At the SevenNet-0 (machine-learned potential) level, BiSc<sub>3</sub>Se<sub>2</sub>Te<sub>4</sub> (Pm) shows a shear modulus (Hill average) of 5.81 GPa, a Young's modulus (Hill average) of 14.24 GPa and a highest zone-centre vibration of the computed cell of 214.3 cm⁻¹.
According to LDA, the (001) surface of argutite (GeO<sub>2</sub>) (7.2 Å slab) has an electron affinity of 6.42 eV.
At the LDA level, a (001)-oriented film of Sr<sub>2</sub>VO<sub>4</sub> (thickness ~13 Å, Ba replacing the outermost Sr atoms) shows a work function of 0.85 eV.
According to PBE, TaTiO4 (Cmmm) has a volume of 11.5 Å³ per atom.
At the PBE level, the (11-20) surface of ZrWN<sub>2</sub> (P-6m2) (7.3 Å slab) shows a density of states within about 0.2 eV of the Fermi level of 0.315 states/eV per atom.
According to r²SCAN, a two-dimensional structure of CoSBr (Pmmn) (1L) has an ionization energy of 6.03 eV.
At the WC level, a (110)-oriented film of FeCo (thickness ~10 Å, Ti replacing the outermost Co atoms) (remark: doubtful) shows a magnetic moment of 1.42 μB per atom.
At the rev-vdW-DF2 level, the (11-20) surface of ordered AlP<sub>0.2</sub>As<sub>0.8</sub> (R3m) (4.0 Å slab) shows an electron affinity of 3.86 eV.